Simulation summary

With r2SCAN meta-GGA, we obtain for Nb3V2Te4 (C2/m) (ISPIN = 1) a heat of formation of -0.40 eV per atom. With r²SCAN+U, we obtain for Cu4VO4 (P2_1/c) a heat of formation of -1.17 eV per atom. Calculations on 1T-titanium ditelluride with r²SCAN+rVV10 yield a heat of formation of -0.83 eV per atom. As measured, it has a formation enthalpy of -50.9 kcal/mol, or -0.736 eV/atom. Calculations on scandium(III) telluride (Fddd) with r²SCAN+rVV10 yield a heat of formation of -1.44 eV per atom. Calculations on FeCoRhSbAs4 (Cc) with r²SCAN+rVV10 yield a heat of formation of -0.30 eV per atom. With r2SCAN meta-GGA, we obtain for Nb3C3Sb (P4/mmm) a heat of formation of -0.52 eV per atom. Calculations on Sr3ZrSe5 (C2/m) with r²SCAN+rVV10 yield a heat of formation of -2.06 eV per atom. Calculations on Mn2AlGe2 (Cmmm) with r2SCAN meta-GGA yield a heat of formation of -0.12 eV per atom. Calculations on Ti2CrSn4 (Cmce) with r2SCAN meta-GGA yield a heat of formation of -0.15 eV per atom. Calculations on LaMn2Au4 (I4/mmm) with r2SCAN meta-GGA yield a heat of formation of -0.61 eV per atom. Calculations on BaSn2AsN (C222_1) with r2SCAN meta-GGA yield a heat of formation of -0.37 eV per atom. With r2SCAN meta-GGA, we obtain for Ba2NiAlN3 (P2_1/c) a heat of formation of -0.88 eV per atom. Calculations on Mg2Al2C2S (R-3m) with r²SCAN+rVV10 yield a heat of formation of -0.59 eV per atom. With r2SCAN meta-GGA, we obtain for Ti4Si (Pbcm) a heat of formation of -0.30 eV per atom. With r²SCAN+rVV10, we obtain for CsGa3Te8Cl12 (R32) a heat of formation of -0.98 eV per atom. With r²SCAN+rVV10, we obtain for Pt2O2(SeO3) (Ibam) a heat of formation of -0.60 eV per atom.